Crystal & Symmetry & Case & Theory & Result \\
\hline
Tl2Pb2Cu2GeSiO8 & P21 & - & r2SCAN+U & bulk elastic modulus 18 GPa \\
TiV2O7 & P21/c & temperature: 300 & r2SCAN+U & c-axis lattice thermal conductivity at room temperature from the Boltzmann transport equation with r2SCAN+U 1.81 W m⁻¹ K⁻¹ \\
Ag2HgSiTe4 & I-42m & - & r2SCANh & V/N 31 Å3/atom \\
CaTaNbO4 & Pma2 & temperature: 300, mass of: Nb, mass: 181.0 & Boltzmann equation in PET-MAD, on a structure that the potential relaxed and DFT didn't, with Nb's mass set to 181 & wave-like tunneling fraction of κL at room temperature from the Boltzmann transport equation with a machine learning potential and one element's atomic mass altered 1.16 %; four-phonon scattering fraction for heat-carrying phonons at room temperature (BTE, MLIP, one element's mass changed) 3.7 %; mean free path above which phonons carry half of the heat at room temperature (Boltzmann transport equation, machine-learned potential, altered mass for one element) 98.4 nm; phonon BTE thermal conductivity in the a direction at room temperature from an ML potential with a modified mass for one atomic species 37.05 W m⁻¹ K⁻¹; κph,b (300 K, BTE with an ML potential, modified mass for one atomic species) 11.09 W m⁻¹ K⁻¹; c-axis κL at room temperature (MLIP, phonon BTE, one element's mass modified) 39.01 W m⁻¹ K⁻¹ \\
ScTiB4 & Pmma & - & PBEsol & V/N 9 Å3/atom \\
Mg2HfAlB8 & P6/mmm & - & r2SCAN & density 5.02 g/cm3; energy above the convex hull of competing phases 20 meV atom⁻¹; cohesive energy 5.63 eV per atom; total density of states (TDOS) at EF 0.14 per eV per atom \\
Hf2MoC3 & P-3m1 & - & r2SCAN & ΔEf -0.7 eV per atom \\
Y2NbC2 & P-3m1 & - & vdW-DF3-opt2 & density 5.83 g/cm3; energy above the convex hull of competing phases -8 meV atom⁻¹; total density of states (TDOS) at EF 0.62 per eV per atom \\
TiVO4 & P-421m & - & r2SCAN+U & maximum on-site magnetic moment 0.82 μ_B; Js 0.00 T; ferromagnetic stabilization energy relative to the lowest competing magnetic order -1 meV per magnetic atom \\
CdGa2SiP4 & P-42m & - & DD-r2SCANH with spin-orbit coupling & calculated band gap 1.5 eV \\
BaSrGaNbO6 & F-43m & - & PBE0 & electronic contribution to the dielectric constant 4.28; min. optical phonon freq. (Γ point) 80 cm-1; highest zone-centre vibrational frequency including the LO shift 827 cm-1 \\
HfNiPtBe3 & P213 & - & PBEsol & calculated band gap 0.7 eV \\
Ba3Sn2O5S2 & I4/mmm & - & r2SCAN+rVV10 & bulk elastic modulus 90 GPa \\
CaRhIn2 & Cmcm & (112) surface & r2SCAN & vacuum work function 3.8 eV \\
Zn2Si2SbAs3 & C2 & - & HSE06 & calculated minimum direct band gap 1.38 eV \\
MgSnN2 & Pbam & - & HSE06 & ΔEf -0.3 eV per atom \\
Nd2Zn6PbGe2 & Amm2 & (0 1 3) facet & r2SCAN & surface energy γ 0.9 J/m² \\
Tl2Ag2HgZn3As4Se12 & C2 & - & r2SCAN & density 5.91 g/cm3; energy above the convex hull of competing phases -4 meV atom⁻¹; cohesive energy 2.75 eV per atom \\
Cd3ZnSe4 & P-43m & - & HSEsol, of the electrons alone, at long wavelengths & birefringence Δn 0.000; refractive index n 2.505 \\
Ca4In2Te5 & R-3m & carriers: holes, per-atom: 0.05 & r2SCAN & r2SCAN superconducting transition temperature at a doping of 0.05 holes per atom 0.0 K; anisotropic Tc at a doping of 0.05 holes per atom (r2SCAN) 0.0 K; r2SCAN electron-phonon coupling constant λ at a doping of 0.05 holes per atom 0.31; logarithmic average phonon frequency ω_log at 0.05 holes per atom in r2SCAN 7.5 meV \\
CuSn2SbTe4 & R3m & carriers: holes, per-atom: 0.05 & r2SCAN & r2SCAN superconducting transition temperature at a doping of 0.05 holes per atom 0.6 K; anisotropic Tc at a doping of 0.05 holes per atom (r2SCAN) 0.6 K; r2SCAN electron-phonon coupling constant λ at a doping of 0.05 holes per atom 0.46; logarithmic average phonon frequency ω_log at 0.05 holes per atom in r2SCAN 7.1 meV \\
ZnGeAs2 & P-42c & - & Boltzmann equation in r2SCAN & average phonon linewidth-to-frequency ratio at room temperature from the Boltzmann transport equation with r2SCAN 0.71 % \\
Ba2ThTe4 & Pbam & - & HSE06 & calculated minimum direct band gap 1.96 eV \\
Li5Si2B12 & P21/m & - & time-dependent r2SCAN & main EELS peak energy (TDDFT) 19.0 eV \\
CaYAlGe2 & Pnma & - & PBEsol & magnetic moment per atom 0.0 μB/atom \\
LiAl2F7 & C2/c & - & r2SCAN & V/N 10 Å3/atom \\
K2HgZn2GeTe6 & C2/c & temperature: 300 & r2SCAN & maximum directional lattice thermal conductivity at room temperature from the Boltzmann transport equation with r2SCAN 0.33 W m⁻¹ K⁻¹; average LTC at room temperature excluding isotope scattering, from r2SCAN Boltzmann transport calculations 0.28 W m⁻¹ K⁻¹; four-phonon contribution to the total scattering rate of heat-carrying phonons at room temperature (BTE, r2SCAN) 18.2 %; phonon MFP at 50% of cumulative κL at room temperature from the Boltzmann transport equation with r2SCAN 13.8 nm; κL along a at room temperature (BTE, r2SCAN) 0.33 W m⁻¹ K⁻¹; lattice thermal conductivity along the b axis at room temperature (BTE, r2SCAN) 0.32 W m⁻¹ K⁻¹ \\
Ba3Bi4O12 & Im-3 & (310) surface & PBEsol & surface energy γ 0.8 J/m² \\
Cs2ZnSnTe4 & Fddd & - & r2SCAN+rVV10 & calculated band gap 1.3 eV \\
Sr3LaAgMn2O9 & I4mm & - & r2SCAN+U & bulk elastic modulus 135 GPa \\
Sn5As2Te2 & P-3m1 & (01-12) facet & r2SCAN+rVV10 & vacuum work function 4.0 eV \\
Cu2HgTiSe4 & P-42m & temperature: 300 & r2SCAN & maximum directional lattice thermal conductivity at room temperature from the Boltzmann transport equation with r2SCAN 1.66 W m⁻¹ K⁻¹; average LTC at room temperature excluding isotope scattering, from r2SCAN Boltzmann transport calculations 1.55 W m⁻¹ K⁻¹; four-phonon contribution to the total scattering rate of heat-carrying phonons at room temperature (BTE, r2SCAN) 27.4 %; phonon MFP at 50% of cumulative κL at room temperature from the Boltzmann transport equation with r2SCAN 44.0 nm; κL along a at room temperature (BTE, r2SCAN) 1.66 W m⁻¹ K⁻¹; lattice thermal conductivity along the b axis at room temperature (BTE, r2SCAN) 1.66 W m⁻¹ K⁻¹ \\